crystal; space group; case; functional; remark; result
Sn3HfSe4S4; R-3m; (2,2) superlattice; MACE-MPA-0 (machine-learned potential); -; ΔE_f -0.62 eV atom⁻¹
Ce2TeI2; -; two-dimensional structure, 2L, parallel, top-layer I over bottom-layer Te; LDA (VWN); -; computed VBM–CBM gap 0.00 eV
H2Cd2O2BrCl; P3m1; (1,1) superlattice; GW (G0W0@PBE); -; computed VBM–CBM gap 3.50 eV
Pd4SiGe3; Pm; -; GGA-PBEsol; -; ΔE_f -0.53 eV atom⁻¹
MoN; P6_3/mmc; -; BLYP; -; D(E) averaged from about 0.4 eV below to about 0.4 eV above E_F 0.404 states/eV per atom
CaCl2; -; sheet, two layers, parallel, Cl over a deeper Cl; r2SCAN+D3(BJ); -; computed lowest direct band-gap energy E_dir 6.448 eV
SnCsBrCl2 perovskite; P4/mmm; -; PET-OMAD-S (machine-learned potential); -; incompressibility 24 GPa
ordered Al0.5Ga0.5Sb0.25As0.75; P3m1; (2,2) superlattice; B3PW91; -; computed VBM–CBM gap 0.86 eV
CdCuBe4; F-43m; -; GGA-PBE; -; "cell length a 6.322 Å; density 5.574 g/cm^3; mean distance to the closest neighbouring atom 2.348 Å; average nearest-neighbor distance around Cd (CN = 16) 2.652 Å"
MoTe2; -; two-dimensional structure, two monolayers stacked with a 180° twist, tellurium above tellurium; LDA; -; ionization potential 5.09 eV
MoTa; P4/nmm; (2,2) superlattice; EAM (force field); -; volume per atom 16.7 Å^3/atom
ordered Cd0.5Mg0.5O; P-4m2; -; mBJ; -; direction-averaged hole mass m_h (harmonic mean) 1.312 m_e
ordered Hf0.5Zr0.5SSe; P3m1; (1,1) superlattice; PBE+D3(BJ); -; incompressibility 38 GPa
WTe2; -; two-dimensional structure, parallel-stacked bilayer with Te in the hollow position; HSE; doubtful; electron affinity (EA) 3.42 eV
W2CrMoN4; P-6m2; 2 + 2 superlattice; GGA-PBEsol; -; "density 12.47 g/cm^3; mean distance to the closest neighbouring atom 2.118 Å; cell length a 2.823 Å; lattice parameter c 22.06 Å; average nearest-neighbor distance around Mo (CN = 6) 2.209 Å; average nearest-neighbor distance around Cr (CN = 6) 2.079 Å"
ordered NiPtGe0.5Si1.5; Pm; (2,2) superlattice; GGA-PBE; -; volume per atom 14.2 Å^3/atom
WNbTi2Zr2N6; P3m1; (1,1) superlattice; r²SCAN; -; ΔE_f -1.44 eV atom⁻¹
RuFeBi2O6; R3; (1,1) superlattice; PBE+U; -; net magnetization 0.59 μB/atom
ordered TiSi0.5Ge0.5; Pmmm; -; GGA-PBE; -; ΔE_f -0.48 eV atom⁻¹
Pd2PtMnFe4; Pmmm; (2,2) superlattice; revPBE; -; net magnetization 1.90 μB/atom
Sn4CuAgNiCo; Pm; (2,2) superlattice; GGA-PBEsol; -; "density 8.655 g/cm^3; mean distance to the closest neighbouring atom 2.566 Å; cell length a 5.215 Å; lattice parameter b 4.029 Å; lattice parameter c 13.95 Å; β (conventional cell) 90.06 degrees"
NiCo2Fe; P3m1; -; MEAM (force field); -; "G_VRH 80.85 GPa; VRH Young's modulus 213.6 GPa; elastic modulus C11 314.3 GPa; elastic modulus C12 150.1 GPa; elastic modulus C13 130.2 GPa; elastic modulus C33 341.7 GPa"
Cd2SeSO8; C2/m; (2,2) superlattice; MACE-MPA-0 (machine-learned potential); -; "G_VRH 22.61 GPa; VRH Young's modulus 59.07 GPa; polycrystalline Poisson's ratio ν (Hill average) 0.306; aggregate compressional wave velocity V_P 4.292 km s⁻¹; speed of sound (shear waves, polycrystal) 2.268 km s⁻¹; Debye temperature from elastic constants 308.8 K"
CoPtNi; Imm2; -; LAK; doubtful: the average over energy may be far from the value at the Fermi level itself, and can even change the other way; D(E) averaged from about 0.4 eV below to about 0.4 eV above E_F 0.729 states/eV per atom